Simulation summary

At the PBEsol level, orthorhombic ordered Zn0.75Cd0.25Te [Amm2] shows a cell volume per atom of 31.0 Å^3/atom.

According to LAK, orthorhombic lanthanum yttrium germanide LaYGe2 [Amm2] has a cell volume per atom of 25.9 Å^3/atom.